Computed values

| compound | space group | method | result |
|---|---|---|---|
| WAlSi | Fdd2 | r²SCAN | CIELAB lightness L* 74; a* value 1; CIELAB b* (+ yellow, − blue) 4; CIELAB chroma C* 4 |
| tetragonal calcium magnesium silicide (CaMgSi) | No. 129 | r²SCAN | heat of formation -0.48 eV atom⁻¹ |